{"compound": "slab model of the monoclinic HfO2 (001) surface (P21/c, free-standing, 6 cation layers)", "system": "with 2 NH3 taken up on each face per 26 Å² cell", "method": "r²SCAN+rVV10", "remark": "not checked against measurements", "mean bond length in cation plane 1 from each surface, averaged over both sides [Å]": 2.138, "mean bond length in cation plane 2 from each surface, averaged over both sides [Å]": 2.124, "mean bond length in cation plane 3 from each surface, averaged over both sides [Å]": 2.125}
{"compound": "t-ZrO2 (101) slab in vacuum (P42/nmc, 5 cation layers)", "system": "indexed on a 3.6 × 3.6 × 5.2 Å cell, with 3 NH3 taken up on each face per 45 Å² cell", "method": "r²SCAN+rVV10", "remark": "not checked against measurements; it may have no barrier to the lower form; only metastable", "mean bond length in cation plane 1 from each surface, averaged over both sides [Å]": 2.138, "mean bond length in cation plane 2 from each surface, averaged over both sides [Å]": 2.136, "mean bond length in cation plane 3 from each surface, averaged over both sides [Å]": 2.148}
{"compound": "free-standing (011) slab of polar orthorhombic (Pca21) Hf0.5Zr0.5O2 with 8 cation layers", "system": "polar axis c, Hf and Zr in alternate planes, 1×2 cell, with 1 × (OH⁻ added on the positive face and H⁺ added on the negative face) per 75 Å² cell", "method": "r²SCAN+rVV10", "remark": "not checked against measurements", "layer-averaged bond length for cation layer 1 (layer 1 at the positive polar face) [Å]": 2.100, "layer-averaged bond length for cation layer 2 (layer 1 at the positive polar face) [Å]": 2.144, "layer-averaged bond length for cation layer 3 (layer 1 at the positive polar face) [Å]": 2.122, "layer-averaged bond length for cation layer 4 (layer 1 at the positive polar face) [Å]": 2.134, "layer-averaged bond length for cation layer 5 (layer 1 at the positive polar face) [Å]": 2.129, "layer-averaged bond length for cation layer 6 (layer 1 at the positive polar face) [Å]": 2.132}
{"compound": "(100) slab in vacuum with 8 cation layers cleaved from bulk rock-salt MgO (space group Fm-3m)", "system": "2×2 cell, with 1 × (O replaced by 2 Cl) on each face per 35 Å² cell", "method": "r²SCAN+rVV10", "remark": "not checked against measurements", "mean bond length in cation plane 1 from each surface, averaged over both sides [Å]": 2.192, "mean bond length in cation plane 2 from each surface, averaged over both sides [Å]": 2.080, "mean bond length in cation plane 3 from each surface, averaged over both sides [Å]": 2.097, "mean bond length in cation plane 4 from each surface, averaged over both sides [Å]": 2.093}
{"compound": "free-standing β-Ga2O3 (010) slab (C2/m phase) with 10 cation layers", "system": "indexed on a 12.2 × 3.0 × 5.8 Å cell, at -2% biaxial strain, bare", "method": "r²SCAN+rVV10", "remark": "not checked against measurements", "mean bond length in cation plane 1 from each surface, averaged over both sides [Å]": 1.840, "mean bond length in cation plane 2 from each surface, averaged over both sides [Å]": 1.876, "mean bond length in cation plane 3 from each surface, averaged over both sides [Å]": 1.916, "mean bond length in cation plane 4 from each surface, averaged over both sides [Å]": 1.915, "mean bond length in cation plane 5 from each surface, averaged over both sides [Å]": 1.916}
{"compound": "freestanding rutile-type GeO2 (P42/mnm) nanosheet with (100) faces and a thickness of 2 cation layers", "system": "bare", "method": "r²SCAN+rVV10", "remark": "not checked against measurements; the film left that phase as it relaxed, and what it became depends on the search", "mean bond length in cation plane 1 from each surface, averaged over both sides [Å]": 1.758}
{"compound": "a free-standing (10-10) film of 6 cation layers cut from wurtzite (P63mc) AlN", "system": "2×1 cell, with 3 HF taken up on each face per 31 Å² cell", "method": "r²SCAN+rVV10", "remark": "not checked against measurements", "mean bond length in cation plane 1 from each surface, averaged over both sides [Å]": 1.844, "mean bond length in cation plane 2 from each surface, averaged over both sides [Å]": 1.888, "mean bond length in cation plane 3 from each surface, averaged over both sides [Å]": 1.888}
{"compound": "brookite TiO2(100) (Pbca, free-standing slab, 6 cation layers)", "system": "indexed on a 9.2 × 5.4 × 5.1 Å cell, in-plane lattice relaxed, with areas as cut, bare", "method": "r²SCAN+rVV10", "remark": "not checked against measurements", "mean bond length in cation plane 1 from each surface, averaged over both sides [Å]": 1.853, "mean bond length in cation plane 2 from each surface, averaged over both sides [Å]": 1.947, "mean bond length in cation plane 3 from each surface, averaged over both sides [Å]": 1.951}
{"compound": "(0001)-cut slab of B4 (wurtzite, P63mc) ZnO with 3 cationic layers and vacuum on both sides", "system": "2×2 cell, with 2 × (F⁻ added on the positive face and H⁺ added on the negative face) per 36 Å² cell", "method": "r²SCAN+rVV10", "remark": "not checked against measurements", "layer-averaged bond length for cation layer 1 (layer 1 at the positive polar face) [Å]": 2.020, "layer-averaged bond length for cation layer 2 (layer 1 at the positive polar face) [Å]": 1.975, "layer-averaged bond length for cation layer 3 (layer 1 at the positive polar face) [Å]": 1.956}